When a neutral Zn vacancy (site 1 of 7) in MgZn7S5Se3 [Cm] (32-atom cell) is calculated with r2SCAN+D3(BJ) (remark: doubtful: the moment doesn't fit the electron count, so bands are partly filled on this k-mesh), the total spin moment ms of the cell is 1.039 μB and the largest single-site spin moment (m_max) is 0.210 μB.
When a (010)-oriented surface of monoclinic Ga₃InCu [P2₁/m] (film thickness 7.8 Å) is calculated with HSEsol (remark: doubtful: it includes the strain energy of another functional's geometry), the γ_surf is 0.8 J/m^2.
When monoclinic Zn₅MgSSe₅ [Pm] is calculated with AM05, the calculated largest eigenvalue gap in the neighborhood of the Fermi level is 1.431 eV and the calculated energy gap between occupied and unoccupied states is 1.431 eV.
When triclinic RhCo₃As₄P₄ [P1] is calculated with HSE06, the mean nearest-neighbour (NN) distance of cobalt for a coordination number of 7 is 2.343 Å.